Hf3Ag (Pm-3n) by DFT (r2SCAN) -> near-Fermi-level density of states (DOS, window half-width ≈ 0.4 eV) 1.004 states/eV per atom
α-elemental tin by rev-vdW-DF2 -> near-Fermi-level density of states (DOS, window half-width ≈ 0.4 eV) 0.114 states/eV per atom
Nb₄Cr₄CN₃ (Amm2, #38) by DFT (r2SCAN) -> near-Fermi-level density of states (DOS, window half-width ≈ 0.4 eV) 0.382 states/eV per atom
TiNbAlC (P3̄m1, #164), Hf_Ti defect, Hf doping level: 25% by rev-vdW-DF2 -> near-Fermi-level density of states (DOS, window half-width ≈ 0.4 eV) 0.349 states/eV per atom
Hf₄CuP (P4/mcc, #124) by SOGGA -> near-Fermi-level density of states (DOS, window half-width ≈ 0.4 eV) 0.831 states/eV per atom
Co2Al5 (P63/mmc), Ge substituting for Al (next to 10 Al and 3 Co), 1 in 20 by vdW-DF-cx -> near-Fermi-level density of states (DOS, window half-width ≈ 0.4 eV) 0.289 states/eV per atom
Rh₃Cu₄ (I4/mmm, #139) by hybrid DFT (HSE06) -> near-Fermi-level density of states (DOS, window half-width ≈ 0.4 eV) 0.583 states/eV per atom
NbIr₈ (I4/mmm, #139) by MS0 -> near-Fermi-level density of states (DOS, window half-width ≈ 0.4 eV) 0.893 states/eV per atom
RhAg7 (Fm-3m), neutral Ag vacancy (next to 12 Ag), 32-atom cell by WC -> near-Fermi-level density of states (DOS, window half-width ≈ 0.4 eV) 0.501 states/eV per atom
La8Bi3Te4Se (R-3m), neutral La vacancy (next to 3 Bi and 3 Te), 32-atom cell by DFT-PBEsol -> near-Fermi-level density of states (DOS, window half-width ≈ 0.4 eV) 0.485 states/eV per atom
platinum (Pt) (P6₃/mmc, #194), (0001)-oriented surface, 11.5 Å thick film by hybrid DFT (HSE06) -> near-Fermi-level density of states (DOS, window half-width ≈ 0.4 eV) 1.066 states/eV per atom
HfZr₅B₃N₂ (Cm, #8) by DFT (r2SCAN) -> near-Fermi-level density of states (DOS, window half-width ≈ 0.4 eV) 0.372 states/eV per atom, Zr₆B₃N₂–Hf₆B₃N₂ mixing energy (C2/m endmembers as reference) 0.415 meV per atom